One CO molecule in GeSe<sub>2</sub> with an amorphous structure (at one cell's bottleneck, centred 2.44 Å from the nearest atom of the undisturbed glass, closest contact O to Se 2.87 Å) was studied in rev-vdW-DF2 on r²SCAN+rVV10 geometries (remark: not checked against measurements; a learned potential made the glass; what the saddle joins is unconfirmed; the top is approximate, as no saddle converged), where its activation energy for permeation, from the gas phase to the top of the easiest path through the glass equals 0.28 eV and its migration barrier from the lowest-energy site to the highest saddle point on the most favorable path through the glass equals 0.53 eV.

Within PBE0-D3(BJ) on r²SCAN+rVV10 geometries, one Ne atom in amorphous LaAlO3 (at one cell's bottleneck, in a ring of 1 Al, 3 La and 4 O atoms, centred 1.68 Å from the nearest atom of the undisturbed glass, closest contact Ne to O 2.40 Å) (remark: not checked against measurements; a learned potential made the glass; bonds of the glass change) is found to have an activation energy for permeation, from the gas phase to the top of the easiest path through the glass of 1.71 eV.

Within r²SCAN on r²SCAN+rVV10 geometries, one H2O molecule in amorphous MgSiO3 (at one cell's bottleneck, centred 1.51 Å from the nearest atom of the undisturbed glass, closest contact H to O 1.69 Å) (remark: not checked against measurements; a learned potential made the glass; for the intact gas, which may also react with the glass; the gas reacts beyond the saddle; one of the path's saddles is unconfirmed, so the barrier may be too low; a lower path may be missing; the top is approximate, as no saddle converged) is found to have an activation energy for permeation, from the gas phase to the top of the easiest path through the glass of 1.77 eV and a migration barrier from the lowest-energy site to the highest saddle point on the most favorable path through the glass of 3.10 eV.

Within PBE0-D3(BJ) on r²SCAN+rVV10 geometries, one triplet O2 molecule in La<sub>2</sub>Si<sub>2</sub>O<sub>7</sub> with an amorphous structure (at one cell's bottleneck, centred 1.36 Å from the nearest atom of the undisturbed glass, closest contact O to O 2.51 Å) (remark: not checked against measurements; a learned potential made the glass; bonds of the glass change; the search can miss sites where the gas takes an electron or reacts; a lower path may be missing) is found to have an activation energy for permeation, from the gas phase to the top of the easiest path through the glass of 2.87 eV and a migration barrier from the lowest-energy site to the highest saddle point on the most favorable path through the glass of 2.79 eV.